First-principles data

formula	space group	case	theory	result
Li2Tl2STe3	No. 5	-	HSE06 hybrid DFT	lattice constant a 13.86 Å; lattice constant b 6.389 Å; lattice parameter c 6.231 Å; density 5.584 g/cm^3; mean nearest-neighbour distance 2.594 Å; lattice angle β of the conventional cell 115.5 °
Fr2NbSeI5	No. 107	-	r2SCAN meta-GGA	highest zone-center phonon frequency of the computed cell 343.6 cm^-1
BaSrTe2	No. 166	+1.5% [11-20] uniaxial strain	HSE06 hybrid DFT	calculated minimum vertical band gap 2.913 eV; strain-induced change in total energy 1.102 meV per atom; σ (uniaxial, tension positive) 0.602 GPa
Mg2SeTe	No. 122	biaxially strained by +1.5% in the (100) plane	r2SCAN meta-GGA	wavenumber of the lowest-lying optical phonon at the Brillouin zone centre (negative if imaginary) 67.86 cm^-1; orientation-averaged phonon thermal conductivity at room temperature 11.35 W m⁻¹ K⁻¹; κph(300 K) perpendicular to the c axis 11.49 W m⁻¹ K⁻¹; lattice thermal conductivity κL along c at room temperature 11.05 W m⁻¹ K⁻¹; κl,avg (300 K, no isotope scattering) 11.92 W m⁻¹ K⁻¹